DFT results

the (001) W₂Ca₂N₅ surface (C2/m) (5.7 Å film) was studied in r²SCAN, where its work function equals 2.3 eV. A Cd atom occupying a Ga lattice site (site 1 of 3) in Ga₄Pd₃IrCa₂ (C222) (1 in 12) was studied in r²SCAN, where its lattice constant a equals 5.989 Å, its lattice constant b equals 6.020 Å, its lattice constant c equals 10.42 Å, its mean distance from the doped site to its 4 nearest neighbours equals 2.683 Å and its change in volume per atom equals 1.192 %. Within HSE12, the (001) AlIn₂Sr₂ surface (C2/m) (10.5 Å film) is found to have a density of states within about 0.2 eV of the Fermi level of 0.345 states/eV per atom. A (110) slab of CuMoZr₂ (about 7 Å thick) was studied in GGA-PBEsol, where its density of states within about 0.2 eV of the Fermi level equals 1.094 states/eV per atom. Within HSE, PtAu5Zn2 (Pm) (close pair) is found to have a density of states within about 0.4 eV of the Fermi level of 0.279 states/eV per atom. AlNiCoFe (F4̄3m) was studied in GGA-PBEsol, where its density of states within about 0.4 eV of the Fermi level equals 0.962 states/eV per atom, its spin polarisation near the Fermi level equals -58.03 % and its largest spin moment on one atom equals 2.725 μB. Within GGA-PBEsol, Pd₄ScAs₂ (P4₂/mnm) is found to have a volume of 16 Å³/atom. A (110) slab of BiIrTh (about 7 Å thick, with Y for the outermost Th) was studied in GGA-PBEsol, where its work function equals 3.7 eV.